| compound | space group | functional | enthalpy of formation [eV per atom] |
|---|---|---|---|
| ZrSb2 | P4/nmm, tetragonal | DFT-PBEsol | -0.56 |
| Li7TaO6 | R3, rhombohedral | RPA@r²SCAN | -2.39 |
| HfNbInAl | P4mm, tetragonal | DFT-r2SCAN | -0.27 |
| Cu2GeSiAs4 | I-42m | DFT-PBEsol | 0.00 |